{"compound": "TiTaWN3", "space_group": "Pm, No. 6", "method": "r²SCAN", "lattice constant a [Å]": 5.746, "lattice constant b [Å]": 2.892, "lattice constant c [Å]": 7.546, "density [g/cm³]": 12.32, "mean distance to the nearest neighbour [Å]": 2.162, "β of the conventional cell [°]": 102.1}